Interstitial C next to interstitial O in 4H-SiC in P63mc (4H polytype, charge -1, spin 1/2, about Cs symmetry, nucleus: Si with 4 C at 1.82 to 1.93 Å and 1 O at 1.93 Å, 1.82 Å from the atom with the most spin) was studied in HSE06 hybrid DFT (remark: the isotropic part lacks core polarization), where its ²⁹Si A-tensor principal component of least magnitude equals 31.7 MHz, its ²⁹Si principal hyperfine coupling constant (intermediate in magnitude) equals 32.0 MHz and its silicon-29 hyperfine interaction along the principal axis of strongest coupling equals 33.7 MHz. Within HSE06 hybrid DFT, the nitrogen–boron complex (NSi–BSi) in diamond cubic Si in Fd$\bar{3}$m, no. 227 (charge -1, spin 1/2, about C3v symmetry, nucleus: Si with 4 Si at 2.35 to 2.36 Å, 3.42 Å from the atom with the most spin, mean of 3 alike) (remark: sensitive to the k-mesh; the isotropic part lacks core polarization) is found to have a ²⁹Si A-tensor principal component of least magnitude of -50.5 MHz, a ²⁹Si principal hyperfine coupling constant (intermediate in magnitude) of -53.1 MHz and a silicon-29 hyperfine interaction along the principal axis of strongest coupling of -60.6 MHz.